| Formula | System | Functional | Result |
|---|---|---|---|
| chalcopyrite ZnSiAs2 | carriers: electrons | DFT-HSE06 | electron effective mass m* along the axis of smallest mass (HSE06 hybrid functional, spin-orbit effects excluded) 0.30 m0; m_e* (HSE06 w/o SOC, heaviest direction) 0.55 m0; assured DOS mass m_d* for electrons from non-SOC HSE06 0.43 m0; N_v*K* (electrons, HSE06 w/o SOC) 2.0; assured N_v*K* for electrons (HSE06 w/o SOC) 1.3; min[E_CB2(k) − E_CB1(k)] near the CBM (HSE06, SOC neglected) 0.19 eV |
| orthorhombic MgLiN | - | r²SCAN+rVV10 | formation enthalpy -0.8 eV per atom |